(1 0 0)-oriented orthorhombic BiCuS2 surface [Fdd2], 7.6 Å film by r2SCAN+D4 => computed energy gap 1.05 eV [measured: bulk BiCuS2 (Pnma): band gap 1.65 eV]
(1 0 0)-oriented monoclinic Zr2HfCa3N6 surface [C2/m], 21.1 Å film by r2SCAN+rVV10 => computed energy gap 0.80 eV
orthorhombic Au2Mn [Pnma] by r2SCAN+rVV10 => DOS near EF (about ±0.4 eV) 0.387 states/eV per atom, largest atomic spin magnetic moment 4.375 Bohr magnetons [measured: Au2Mn (CaC2 type, I4/mmm): ordered moment 3 μB (for Mn)]
monoclinic TiSrF5 [C2/c], Ti-site Pb, 1 in 4 by DFT-r2SCAN => total spin magnetic moment of the cell 2 Bohr magnetons, largest atomic spin magnetic moment 0.740 Bohr magnetons
monoclinic CuAuK4As2 [C2/m], Au-site Mg, 1 in 4 by DFT-r2SCAN => lattice constant a 7.806 Å, lattice parameter b 10.01 Å, unit cell dimension c 5.888 Å, change in average atomic volume 1.205 %
orthorhombic AlIn3P2Sb2 [Fmm2], neutral Sb-site vacancy, 32-atom cell by DFT-r2SCAN => average outward relaxation of the first-neighbor shell around the defect -0.168 Å, maximum host-atom displacement 0.617 Å
(1 1 0)-oriented tetragonal Zn3Cu2Nb surface [P4/mmm], 8.0 Å film by DFT-r2SCAN => E_surf 1.66 J/m²
(0001)-oriented rhombohedral Zn2Co3Nb2 surface [R-3m], 12.6 Å film by DFT-r2SCAN => mean nearest-neighbour distance 2.452 Å, z_max − z_min of the slab's atomic positions 11.30 Å, smallest interatomic separation 2.415 Å
monoclinic In5GeSeS3 [Cm] by PET-OMat-S (machine-learned potential) => B0 39 GPa
orthorhombic CuPSe [Pnma] by DFT-r2SCAN => V/N 19.3 Å³ per atom
(1 0 0)-oriented tetragonal CuTi2H2 surface [I4/mmm], 7.8 Å film by OFR2 => DOS near EF (about ±0.2 eV) 0.658 states/eV per atom
tetragonal HgMgSe2 [I-42d], neutral Hg antisite on the Mg site, 32-atom cell, from the pure elements by DFT-HSE06 (remark: doubtful: it includes the strain energy of another functional's geometry) => defect formation enthalpy ΔHf 2.24 eV
hexagonal NiVP [P-62m], neutral Ni-site vacancy, 27-atom cell, from the pure elements by SevenNet-l3i5 (machine-learned potential) => defect formation enthalpy ΔHf 0.86 eV
tetragonal BFN [P4/mmm], Nb-site Ta, 1 in 4 by DFT-PBEsol (remark: not the ground state) => lattice constant a 3.985 Å, unit cell dimension c 8.219 Å, average of the 6 shortest interatomic distances from the doping site 1.983 Å, change in average atomic volume 0.222 %
monoclinic NiPt2Ru3 [Cm] by SevenNet-l3i5 (machine-learned potential) => V/N 14.1 Å³ per atom
BaAlGe [P63/mmc], neutral Ba interstitial, 48-atom cell, from the pure elements by DFT-r2SCAN (remark: doubtful) => defect formation enthalpy ΔHf 1.98 eV
Cs2Ni3S4 [Fmmm], (110) surface, 7.6 Å film by HISS => ionisation energy 3.69 eV
tetragonal NbCs2SBr5 [I4mm], S-site Bi, 1 in 4 by MVS (remark: doubtful) => total spin magnetic moment of the cell 0.999 Bohr magnetons, largest atomic spin magnetic moment 0.781 Bohr magnetons
BeP2 [P21/c] by HISS => computed maximum gap around the Fermi energy 2.102 eV, computed gap between the highest occupied and lowest unoccupied levels 2.102 eV
monoclinic Ti5Ge [C2/m], Ti-site Ta (site 1 of 3), 1 in 30 by DFT-PBEsol => ΔE_sub 0.56 eV
monoclinic ZnCd5S2Se4 [Cm], neutral interstitial Zn, 36-atom cell, from the pure elements by r2SCAN+D3(BJ)-ATM => defect formation enthalpy ΔHf 2.17 eV
(1 1 0)-oriented tetragonal NiPt3Fe2 surface [P4/mmm], 5.7 Å film by HSEsol (remark: doubtful: the run may have ended in a false, metastable or unconverged electronic or spin state) => total magnetic moment per atom 1.51 μB/atom
cubic NbPbO3 [Pm-3m], neutral Pb-site vacancy, 40-atom cell by WC => DOS near EF (about ±0.4 eV) 0.310 states/eV per atom
monoclinic W3Si5C8 [Pm] by DFT-r2SCAN => DOS near EF (about ±0.4 eV) 0.336 states/eV per atom